Simulation summary

Ge, Cr migration by the interstitial mechanism, diamond-cubic, charge +1, unpaired electrons: 5 by RPA+ on HSE06's orbitals (remark: The program warned of gap_may_close) => E_m (3D) 0.42 eV